Calculations on the gas-phase dissociative ionization e⁻ + nBu → CH3CH2CH2CH + H⁺ + 2 e⁻ (parent molecule: butyl radical) with PBE0-D3(BJ)//ωB97X-D3(BJ) (remark: not checked against measurements; a ground state's spin is unsure) yield a thermodynamic threshold energy at 0 K of 18.12 eV.

With r²SCAN-D4//ωB97X-D3(BJ), we obtain for SeO⁻ formation by electron attachment to gas-phase SeO2 with loss of a neutral oxygen atom (remark: not checked against measurements) a thermodynamic threshold energy at 0 K of 2.77 eV.

Calculations on the gas-phase dissociative electron attachment e⁻ + HCOF → FCO⁻ (much stretched) + H with B2GP-PLYP-D3(BJ)//ωB97X-D3(BJ) (remark: not checked against measurements) yield a thermodynamic threshold energy at 0 K of 1.91 eV.

With CCSD(T)//ωB97X-D3(BJ), we obtain for BCl⁻ formation by electron attachment to gas-phase BFCl with loss of a neutral fluorine atom (remark: not checked against measurements) a thermodynamic threshold energy at 0 K of 5.37 eV.

With r²SCAN-D4//ωB97X-D3(BJ), we obtain for the gas-phase dissociative electron attachment e⁻ + SiMe3(acac) → SiMe3 + acac⁻ (acac: acetylacetonato) (remark: not checked against measurements) a thermodynamic threshold energy at 0 K of 1.24 eV.

With PBE0-D3(BJ)//ωB97X-D3(BJ), we obtain for ion-pair production in the gas phase (e + MoHF3 → MoF3⁺ + H⁻ + e) (remark: not checked against measurements) a thermodynamic threshold energy at 0 K of 11.30 eV.

With PBE0-D3(BJ)//ωB97X-D3(BJ), we obtain for ion-pair production in the gas phase (e + C2F5I → CF2ICF2⁺ + F⁻ + e) (parent molecule: pentafluoroiodoethane) (remark: not checked against measurements) a thermodynamic threshold energy at 0 K of 10.28 eV.

With r²SCAN-D4//ωB97X-D3(BJ), we obtain for e + BF3(THF) → BF2(THF)⁻ + F (gas-phase dissociative attachment, anion as a weakly bound complex of fragments) (thf: tetrahydrofuran) (remark: not checked against measurements) a thermodynamic threshold energy at 0 K of 6.64 eV.

Calculations on ion-pair production in the gas phase (e + SiClI3 → SiI3⁺ + Cl⁻ + e) with CCSD(T)//ωB97X-D3(BJ) (remark: not checked against measurements) yield a thermodynamic threshold energy at 0 K of 7.94 eV.

With r²SCAN-D4//ωB97X-D3(BJ), we obtain for the gas-phase ion-pair formation e⁻ + Hdmap → CH3CH(CH2)OH⁺ (rearranged) + NMe2⁻ + e⁻ (parent molecule: 1-dimethylamino-2-propanol) (remark: not checked against measurements) a thermodynamic threshold energy at 0 K of 8.43 eV.

With PBE0-D3(BJ)//ωB97X-D3(BJ), we obtain for the gas-phase reaction e + HfCl2(NH2) → NH2⁺ + HfCl2 + 2e (remark: not checked against measurements) a thermodynamic threshold energy at 0 K of 15.66 eV.

Calculations on the gas-phase dissociative electron attachment e⁻ + ScCl3(SMe2) → ScCl2(SMe2) + Cl⁻ with ωB97M-V//ωB97X-D3(BJ) (remark: not checked against measurements) yield a thermodynamic threshold energy at 0 K of 1.68 eV.